Computed values

CaO48V16Zn15 (P1) by r²SCAN+U -> theoretical band gap 0.7 eV